[r2SCAN] EuPdSi3 (space group I4mm): average Bader charge of Eu = 1.37 e, average Bader charge of Pd = -1.20 e, average Bader charge of Si = -0.06 e
[r2SCAN] Co₅Ir (space group Amm2, no. 38): average Bader charge of Co = 0.13 e, average Bader charge of Ir = -0.65 e
[r2SCAN] As₂Ir₂TiZr (space group Pm, no. 6): average Bader charge of Zr = 1.73 e, average Bader charge of Ti = 1.54 e, average Bader charge of Ir = -1.27 e, average Bader charge of As = -0.37 e
[r2SCAN] C₁₂Co₈La₂₁Sn₇ (space group Fm-3m, no. 225): average Bader charge of La = 1.44 e, average Bader charge of Co = 0.12 e, average Bader charge of Sn = -1.98 e, average Bader charge of C = -1.45 e
[r2SCAN+rVV10] Ga₃I₈K (space group C2/m, no. 12): average Bader charge of K = 0.86 e, average Bader charge of Ga = 0.90 e, average Bader charge of I = -0.45 e
[r2SCAN] Ba₆Fe₈S₁₅ (space group I4/m, no. 87): average Bader charge of Ba = 1.51 e, average Bader charge of Fe = 1.04 e, average Bader charge of S = -1.16 e
[r2SCAN+U] F₆FeFrMn (space group Imma, no. 74): average Bader charge of Fr = 0.96 e, average Bader charge of Mn = 1.69 e, average Bader charge of Fe = 2.12 e, average Bader charge of F = -0.80 e
[r2SCAN] N₂OSrW (space group Pca2₁, no. 29): average Bader charge of Sr = 1.59 e, average Bader charge of W = 2.67 e, average Bader charge of O = -1.32 e, average Bader charge of N = -1.47 e
[r2SCAN] Ag₇Al₅Ba (space group Imm2, no. 44): average Bader charge of Ba = 1.16 e, average Bader charge of Ag = -0.58 e, average Bader charge of Al = 0.58 e
[r2SCAN] ScZr2Cu2 (space group P4/mbm): average Bader charge of Sc = 1.21 e, average Bader charge of Zr = 1.07 e, average Bader charge of Cu = -1.68 e
[r2SCAN] BBO (space group R-3c, no. 167): average Bader charge of Ba = 1.68 e, average Bader charge of B = 2.41 e, average Bader charge of O = -1.62 e
[r2SCAN] B2 LuZn (space group Pm-3m, no. 221): average Bader charge of Lu = 1.41 e, average Bader charge of Zn = -1.41 e